Computed values

AgAuCd2 (Fm-3m) | DFT (r2SCAN) | ΔE_f: -0.16 eV atom⁻¹